Simulation summary

formula  space group  system  method  remark  result
NASICON sodium titanium phosphate  -  n-type conduction  HSE06 + spin-orbit coupling  The electrons are so heavy that they may hop rather than move in bands, which the calculation assumes  Seebeck coefficient at 600 K (doping 1e+18 per cm³) -823 μV/K; Seebeck coefficient at 600 K (doping 1e+19 per cm³) -625 μV/K; Seebeck coefficient at 600 K (doping 1e+20 per cm³) -427 μV/K; Seebeck coefficient at 600 K (doping 1e+21 per cm³) -234 μV/K
GaGeAsSe  P3m1  holes  HSE06 + spin-orbit coupling  -  Seebeck coefficient at 600 K (doping 1e+18 per cm³) 485 μV/K; Seebeck coefficient at 600 K (doping 1e+19 per cm³) 291 μV/K; Seebeck coefficient at 600 K (doping 1e+20 per cm³) 121 μV/K
Cs3Bi  Fm-3m  holes  r2SCAN + spin-orbit coupling  The undoped crystal's own electrons and holes change the coefficient by 10 μV/K or more up to 10¹⁸ per cm³ at 600 K and up to 10¹⁹ at 900 K, and the second set's often at heavier doping and lower temperature too. Those values, of which some even have their sign reversed, hang on the gap, and on giving electrons and holes the same relaxation time. r2SCAN usually makes a gap too narrow. HSE06 gives these bands a gap of 0.54 eV  Seebeck coefficient at 600 K (doping 1e+18 per cm³) 592 μV/K; Seebeck coefficient at 600 K (doping 1e+19 per cm³) 445 μV/K; Seebeck coefficient at 600 K (doping 1e+20 per cm³) 253 μV/K; Seebeck coefficient at 600 K (doping 1e+21 per cm³) 92 μV/K
AlInSe2  C2/c  n-type conduction  r2SCAN + spin-orbit coupling  The undoped crystal's own electrons and holes change the coefficient by 10 μV/K or more up to 10¹⁸ per cm³ at 600 K and up to 10¹⁹ at 900 K, and the second set's often at heavier doping and lower temperature too. Those values hang on the gap, and on giving electrons and holes the same relaxation time. r2SCAN usually makes a gap too narrow. HSE06 gives these bands a gap of 0.56 eV  Seebeck coefficient at 600 K (doping 1e+18 per cm³) -280 μV/K; Seebeck coefficient at 600 K (doping 1e+19 per cm³) -238 μV/K; Seebeck coefficient at 600 K (doping 1e+20 per cm³) -94 μV/K
ScBiSe3  P2_1/m  hole-type charge carriers  r2SCAN + spin-orbit coupling  The undoped crystal's own electrons and holes change the coefficient by 10 μV/K or more up to 10¹⁸ per cm³ at 600 K and up to 10¹⁹ at 900 K, and the second set's often at heavier doping and lower temperature too. Those values hang on the gap, and on giving electrons and holes the same relaxation time. r2SCAN usually makes a gap too narrow. HSE06 gives these bands a gap of 0.84 eV  Seebeck coefficient at 600 K (doping 1e+18 per cm³) 529 μV/K; Seebeck coefficient at 600 K (doping 1e+19 per cm³) 357 μV/K; Seebeck coefficient at 600 K (doping 1e+20 per cm³) 168 μV/K; Seebeck coefficient at 600 K (doping 1e+21 per cm³) 58 μV/K
SnHg2SiAs4  I-4  hole-type charge carriers  r2SCAN + spin-orbit coupling  The undoped crystal's own electrons and holes change the coefficient by 10 μV/K or more up to 10¹⁹ per cm³ at 300 K, up to 10²⁰ at 600 K and up to 10²⁰ at 900 K, and the second set's often at heavier doping and lower temperature too. Those values, of which some even have their sign reversed, hang on the gap, and on giving electrons and holes the same relaxation time. r2SCAN usually makes a gap too narrow  Seebeck coefficient at 600 K (doping 1e+18 per cm³) -33 μV/K; Seebeck coefficient at 600 K (doping 1e+19 per cm³) 79 μV/K; Seebeck coefficient at 600 K (doping 1e+20 per cm³) 192 μV/K; Seebeck coefficient at 600 K (doping 1e+21 per cm³) 82 μV/K
gamma-magnesium silver antimonide  -  hole-type charge carriers  HSE06 + spin-orbit coupling  -  Seebeck coefficient at 600 K (doping 1e+18 per cm³) -1 μV/K; Seebeck coefficient at 600 K (doping 1e+19 per cm³) -1 μV/K; Seebeck coefficient at 600 K (doping 1e+20 per cm³) 1 μV/K; Seebeck coefficient at 600 K (doping 1e+21 per cm³) 13 μV/K
TiYNaO4  Pbcm  hole-type charge carriers  r2SCAN + spin-orbit coupling  -  Seebeck coefficient at 600 K (doping 1e+18 per cm³) 741 μV/K; Seebeck coefficient at 600 K (doping 1e+19 per cm³) 543 μV/K; Seebeck coefficient at 600 K (doping 1e+20 per cm³) 351 μV/K; Seebeck coefficient at 600 K (doping 1e+21 per cm³) 200 μV/K
BiCuP2Se6  R-3  holes  r2SCAN + spin-orbit coupling  The undoped crystal's own electrons and holes change the coefficient by 10 μV/K or more up to 10¹⁸ per cm³ at 900 K, and the second set's often at heavier doping and lower temperature too. Those values hang on the gap, and on giving electrons and holes the same relaxation time. r2SCAN usually makes a gap too narrow. HSE06 gives these bands a gap of 1.61 eV  Seebeck coefficient at 600 K (doping 1e+18 per cm³) 697 μV/K; Seebeck coefficient at 600 K (doping 1e+19 per cm³) 498 μV/K; Seebeck coefficient at 600 K (doping 1e+20 per cm³) 300 μV/K; Seebeck coefficient at 600 K (doping 1e+21 per cm³) 109 μV/K
ZrTi2Ni4As4  Pm  electrons  HSE06 + spin-orbit coupling  -  Seebeck coefficient at 600 K (doping 1e+18 per cm³) 1 μV/K; Seebeck coefficient at 600 K (doping 1e+19 per cm³) 0 μV/K; Seebeck coefficient at 600 K (doping 1e+20 per cm³) -5 μV/K; Seebeck coefficient at 600 K (doping 1e+21 per cm³) -36 μV/K
CdS  R3m  holes  HSE06 + spin-orbit coupling  -  Seebeck coefficient at 600 K (doping 1e+18 per cm³) 671 μV/K; Seebeck coefficient at 600 K (doping 1e+19 per cm³) 474 μV/K; Seebeck coefficient at 600 K (doping 1e+20 per cm³) 280 μV/K; Seebeck coefficient at 600 K (doping 1e+21 per cm³) 112 μV/K
Sr2Sb2O2S3  C2/m  hole-type charge carriers  r2SCAN + spin-orbit coupling  -  Seebeck coefficient at 600 K (doping 1e+18 per cm³) 569 μV/K; Seebeck coefficient at 600 K (doping 1e+19 per cm³) 373 μV/K; Seebeck coefficient at 600 K (doping 1e+20 per cm³) 192 μV/K; Seebeck coefficient at 600 K (doping 1e+21 per cm³) 78 μV/K